First-principles data

clean (100) facet of the cubic polymorph of TaN (distorted structure), surface Ta atom (bonded to 5 N, and to C of the adsorbate; 0.6 Å below the adsorbate-free surface's top heavy atom) beside intact adsorbed pyridine, coverage 0.65 per nm² by PBEsol ΔSCF on r2SCAN+rVV10 geometries (remark: its lab check passed, but had no case like this; the thin slab distorts; the surface is metastable, as it has a lower form; the slab is probably too thin, so it may be 0.4 eV off; its calibration, in a metal, may not carry over) => Ta 4f7/2 core-electron binding energy (CEBE) from E_F on a scale anchored to one measured line 23.68 eV
4H-silicon carbide, barium at the carbon position, on the 2b site with 4 Si neighbours at a mean 1.88 Å, with the pure elements as reservoirs by HSE06 hybrid DFT (remark: not checked against measurements) => E_f(q = 0, E_F = E_VBM) 13.34 eV, E_f(q = -1, E_F = E_VBM) 15.67 eV, E_f(q = -2, E_F = E_VBM) 18.28 eV
bare (-111)-oriented monoclinic HfO2 surface, ordered monolayer of the phosphonic acid C11H23O3P (R-PO(OH)2 → RPO3H* + H*, R = undec-10-enyl, H* on a surface anion), 2.29 molecules per nm², 1 per cell by BEEF-vdW on rev-vdW-DF2 geometries (remark: not checked against measurements; protons moved, so the layer isn't quite the equation's product) => energy of reaction per attached molecule starting from the unfunctionalised substrate and the gas (negative if downhill) -3.58 eV
Ta(NMe2)5 adsorbed on bare amorphous InGaZnO4, coverage 0.86 per nm², reacted: split into TaC8H24N4 (on Ga and O) and C2H6N (on Ga), 1 Ta-N bond opened by ωB97M-V//r2SCAN+rVV10 (remark: not checked against measurements; one small patch, and a learned potential made the glass; other products may be lower) => adsorption energy of the reacted state relative to the gas-phase molecule (negative if exothermic) -3.95 eV
a-Al2O3 with OH coverage of 7.2 nm⁻², C atom (bonded to 3 H and N; one of 2 alike) of intact adsorbed 1,3-dimethylimidazol-2-ylidene, coverage 0.90 per nm² by r2SCAN+rVV10 (remark: one small patch, and a learned potential made the glass; the surface is metastable, as it has a lower form) => shortest C-H bond distance 1.08 Å, d_max(C–H) 1.09 Å, d_C-N 1.46 Å, z coordinate relative to the highest non-hydrogen atom of the slab without adsorbate 1.1 Å
cubic platinum dialuminide (Fm-3m, No. 225), bound C–vacancy pair, with the vacancy on the Pt site,, C next to 8 Al, including the vacancy's formation, C taken from diamond, removed Pt referred to the pure element by PBEsol on rescaled r2SCAN geometries (remark: not checked against measurements) => dissolution energy neglecting zero-point vibrations 3.72 eV
hexagonal lanthanum(III) oxide, missing lanthanum atom, charge 0, spin 1/2, about C1 symmetry, nucleus: La with 7 O at 2.28 to 2.81 Å, 4.03 Å from the atom with the most spin by r2SCAN on HSE06 geometries (remark: a lower, rearranged state exists; the state is in doubt; the isotropic part lacks core polarization) => ¹³⁹La isotropic hyperfine coupling constant -4.52 MHz, axial component T of the ¹³⁹La A-tensor (A∥ = a_iso + 2T) 0.57 MHz
SiClF on the Si-terminated (021) facet of TiSi2 in the C49 structure (axis convention a < c < b) by rev-vdW-DF2 => sum of net atomic Bader charges over the adsorbate -0.15 e, adsorption-induced work function change at a coverage of one adsorbate per 1.36 nm² 0.19 eV, highest-frequency harmonic mode of the adsorbate 807 cm^-1
amorphous SiO2 with 4.1×10¹⁴ OH/cm², reaction O-H* + HfI4 → O-HfI3* + HI at a full inhibitor layer of trimethoxy(propyl)silane (bound by Si(nPr)(OMe)3 + H* → SiC5H13O2* + CH4O; 2.8 per nm²), less one molecule per cell,, 1.45 nm² cell, gas at 10 Pa by transition-state theory on optB88-vdW//r2SCAN+rVV10 (remark: not checked against measurements; one patch of a glass that a learned potential made; the slab has a lower form; with estimated vibrations) => log10(r_net / s⁻¹) per site at 150 °C, competing reactions neglected 4.0, log10(r_net / s⁻¹) per site at 250 °C, competing reactions neglected 3.9, log10(r_net / s⁻¹) per site at 350 °C, competing reactions neglected 3.9
tetragonal titanium trialuminide (I4/mmm, No. 139), palladium at the titanium position, rich limits set by the pure elements or spontaneous vacancies, ignoring other compounds by r2SCAN meta-GGA (remark: not checked against measurements) => solution energy of Pd under Ti-rich conditions, relative to bulk Pd 0.46 eV, solution energy of Pd under Al-rich conditions, relative to bulk Pd -1.29 eV
KTaO3 perovskite, (001) film at 0% biaxial strain, space group Pm-3m, pseudocubic axes a ≤ b by DFT-LDA (remark: the same calculation in PBEsol on the r2SCAN+rVV10 structure missed its lab check) => clamped-ion permittivity ε_∞,a 5.48, high-frequency dielectric constant along b 5.48, ε^∞_cc 5.48
Ga/Si(100)-p(2×2) (single adatom, clean surface with buckled dimers) by HSE06+D3(BJ)//r2SCAN+rVV10 (remark: the same calculation in r2SCAN+rVV10 missed its lab check on metal adatoms; D3's coefficients switch near this geometry; may depend on the cell and k-mesh) => E_b of the adatom relative to the free atom (negative = bound) -2.768 eV
the gas-phase ion-pair formation e⁻ + SiMe2I2 → SiMeI2⁺ + CH3⁻ + e⁻ by PBE0-D3(BJ)//ωB97X-D3(BJ) (remark: not checked against measurements) => 0 K thermochemical limit for the reaction 10.72 eV
bare Ru(0001) versus amorphous TiO2 with 4.1 OH per nm², initial uptake of tricarbonyl(trimethylenemethane)ruthenium after the inhibitor acetylacetone (enol) (100 Pa; a layer with a one-molecule gap in each cell wherever it stays), precursor at 10 Pa by transition-state theory on optB88-vdW//r2SCAN+rVV10 (no better than guessing on published processes) (remark: r2SCAN+rVV10 missed its lab check on sticking probabilities; first steps on ideal surfaces, not a film's selectivity; one patch of a glass that a learned potential made; the limits are for a further step that takes 1 s or no time; this approach missed its lab check on selectivity; uptake on Ru(0001) is rough) => lower estimate of log10 of the relative uptake rate, Ru(0001) vs. TiO2, at T = 150 °C 6.7, maximum log10 ratio of uptake rates, Ru(0001) over TiO2, at 150 °C (upper bound) 10.5
the gas-phase reaction HfCl4 + Si(NH2)(OSiH3)3 → Hf(NHSi(OSiH3)3)Cl3 + HCl, second reactant: a molecular model of an amino group on oxide; surface modeled: silicon oxynitride by PBE0-D3(BJ)//ωB97X-D3(BJ) (remark: not checked against measurements; the pair has a much lower bound form, so the molecule may stay on the site instead; the new group bends back onto the metal, which a surface may not allow) => ΔH_rxn at 298 K 27.6 kJ mol⁻¹
SiGe (F-43m) at 6.25% In occupancy of the Ge site (1.5×10²¹ In atoms per cm³), ordered alloy, periodic array of neutral dopants, at the undoped r2SCAN lattice, no spin-orbit coupling by LAK on r2SCAN geometries (remark: not checked against measurements) => distance of E_F below the VB edge 0.388 eV, height of the conduction-band minimum (CBM) above the Fermi energy 1.339 eV
freestanding Hf0.5Zr0.5O2 membrane with (001) faces and 6 cation layers, derived from the polar oIII polymorph (Pca2_1), polar axis c, Hf and Zr in alternate planes, at -3% biaxial strain, with 1 × (OH⁻ added on the positive face and H⁺ added on the negative face) per 25 Å² cell by r2SCAN+rVV10 (remark: not checked against measurements; sensitive to the arrangement of H; the k-mesh can miss a band edge) => ionization energy (IE) of the surface toward which the polarization points 6.02 eV, ionisation potential at the negatively polarised face 6.65 eV, χ (P⁺ surface) 2.81 eV, depth of the conduction band minimum below the vacuum level of the negative polar face 3.44 eV, theoretical band-gap energy (counting any surface states) 3.21 eV
CH3NC(CH3)(O)NCH3* → CH3NC(CH3)O* + CH3N* on Ni(111) by RPBE//rev-vdW-DF2 => activation energy from the adsorbed reactant 0.26 eV
bare Ru(0001) surface, bis(2,4-dimethylpentadienyl)ruthenium adsorbed on a full inhibitor layer of acetylacetone (enol) (bound by Hacac → C5H7O2* + ½ H2; 2.5 per nm²), 1.57 nm² cell by transition-state theory on rev-vdW-DF2//r2SCAN+rVV10 (remark: not checked against measurements; with estimated vibrations) => log10 of the rate coefficient for molecular desorption in s⁻¹ at 150 °C 11.6
the reaction (Cp)* → CHCHCHCHCH* on Rh(111) precovered with 9.9 O per nm², 1.01 nm² cell by rev-vdW-DF2 (remark: the layer rearranges into a higher form than its reference, and a lower one may exist; the search may have missed a lower arrangement of the layer) => transition-state C–C bond length for the bond being broken 1.96 Å, imaginary frequency of the transition state (magnitude, rigid slab) 510 cm^-1, Bader charge on the adsorbate in the transition state (net) 0.00 e, zero-point energy correction to the forward activation energy -0.10 eV
amorphous In-Ga-O with In:Ga = 1:5, O atom (bonded to 1 In and 2 Ga; 3.41 Å from the defect) at interstitial H (charge -1; as a hydroxyl; nearest metals Ga at 2.6 Å, Ga at 2.6 Å, In at 2.8 Å, Ga at 3.1 Å and Ga at 3.1 Å) by r2SCAN meta-GGA (remark: such values missed their lab check; a learned potential made the glass; metals trap two of the electrons, and in HSE06 such forms are almost never as stable as charge +1) => ¹⁷O quadrupolar coupling constant C_Q 4.92 MHz, electric field gradient asymmetry parameter 0.77
gaseous SiH4, 10 Pa in 100 Pa of N2 by unimolecular rate theory on r2SCAN-D4//PBE0-D3(BJ) (remark: the same calculation in ωB97M-V missed its lab check on main-group rates) => log10(k_tot/s⁻¹) for one-step unimolecular decomposition at 100 °C -22.5, log10(k_tot/s⁻¹) for one-step unimolecular decomposition at 200 °C -15.2, log10(k_tot/s⁻¹) for one-step unimolecular decomposition at 300 °C -10.5, log10(k_tot/s⁻¹) for one-step unimolecular decomposition at 400 °C -7.2, temperature giving a total first-order rate constant of 0.01 s⁻¹ for one-step unimolecular decomposition 665 °C
GaP (F-43m), intrinsic stacking fault on (111), under 2% compressive biaxial strain in the plane by LDA on r2SCAN geometries (remark: not checked against measurements) => planar fault energy 22.9 mJ/m²
CuAl2 (I4/mcm), interstitial S by DFT (PBEsol) (remark: not checked against measurements) => formation energy above that of the most favorable S site, at the Cu-rich extreme where the formation energy of a native defect falls to zero 0.31 eV, formation energy above that of the most favorable S site, at the Al-rich extreme where the formation energy of a native defect falls to zero 0.00 eV, formation energy relative to the most stable S site, at the midpoint of the chemical potential range 0.08 eV